First-principles data

rutile (100) TiO2/HfO2 SL, P2 structure, 5/1 cation layers per period, no external stress, axes as in undistorted rutile by DFT (PBEsol) (remark: not checked against measurements; the rutile cell can't hold a distortion that may lower it; functionals disagree on whether it's polar; undoped rutile TiO2 comes out much too soft) -> avg. Ti polar shift ∥ a 0.000 angstrom, average polar shift of Ti in the b direction 0.000 angstrom, c component of the average Ti polar displacement 0.113 angstrom
rutile TiO2 with 1 Pb for Ti and 2 Ta for Ti in 8 formula units, lowest arrangement found, stress-free, space group Cm, the ideal rutile cell's axes a ≤ b by DFT-LDA (remark: not checked against measurements; undoped rutile TiO2 comes out much too soft; includes local shifts around the defects) -> avg. Ti polar shift ∥ a 0.115 angstrom, average polar shift of Ti in the b direction 0.115 angstrom, c component of the average Ti polar displacement 0.045 angstrom
perovskite PbTiO3, (001) film at 0% biaxial strain, space group Amm2, pseudocubic axes a ≤ b by r2SCAN+rVV10 (remark: not checked against measurements) -> avg. Ti polar shift ∥ a 0.178 angstrom, average polar shift of Ti in the b direction 0.178 angstrom, c component of the average Ti polar displacement 0.000 angstrom
anatase TiO2 with 1 Zn for Ti and 2 Sb for Ti in 8 formula units, lowest arrangement found, stress-free, space group P2, the ideal anatase cell's axes a ≤ b by DFT (PBEsol) (remark: not checked against measurements; includes local shifts around the defects) -> avg. Ti polar shift ∥ a 0.012 angstrom, average polar shift of Ti in the b direction 0.012 angstrom, c component of the average Ti polar displacement 0.000 angstrom, polarization estimated from nominal ionic charges 1.8 μC cm⁻²
rutile TiO2 codoped with 1 Ba_Ti and 2 F_O per 8 f.u., energetically preferred among the configurations studied, free of stress, space group No. 44 (Imm2), a ≤ b (ideal rutile host axes) by DFT (PBEsol) (remark: not checked against measurements; the rutile cell is partly reconstructed; undoped rutile TiO2 comes out much too soft; includes local shifts around the defects) -> avg. Ti polar shift ∥ a 0.018 angstrom, average polar shift of Ti in the b direction 0.018 angstrom, c component of the average Ti polar displacement 0.000 angstrom, polarization estimated from nominal ionic charges 7.2 μC cm⁻²
(110)-stacked superlattice of perovskite-structured SrTiO3 and SrHfO3, 1:1 cation-layer sequence, relaxed to zero stress, P21, apc ≤ bpc by r2SCAN+rVV10 (remark: not checked against measurements; omits the quantum motion that keeps real SrTiO3 non-polar) -> avg. Ti polar shift ∥ a 0.000 angstrom, average polar shift of Ti in the b direction 0.000 angstrom, c component of the average Ti polar displacement 0.181 angstrom
perovskite BaTiO3 with 3 Ca for Ba in 8 formula units, one quasi-random cell, stress-free, space group Pmm2, pseudocubic axes a ≤ b ≤ c by DFT (PBEsol) (remark: not checked against measurements; the perovskite cell's tilts and polarity may come from its cation order; includes local shifts around the defects) -> avg. Ti polar shift ∥ a 0.000 angstrom, average polar shift of Ti in the b direction 0.000 angstrom, c component of the average Ti polar displacement 0.212 angstrom
perovskite SrTiO3 with 1 substitutional Al_Ti and 1 interstitial H in 4 formula units, most stable configuration found, fully relaxed, P1 symmetry, pseudocubic a ≤ b ≤ c by DFT (PBEsol) (remark: not checked against measurements; omits the quantum motion that keeps real SrTiO3 non-polar; includes local shifts around the defects) -> avg. Ti polar shift ∥ a 0.058 angstrom, average polar shift of Ti in the b direction 0.028 angstrom, c component of the average Ti polar displacement 0.121 angstrom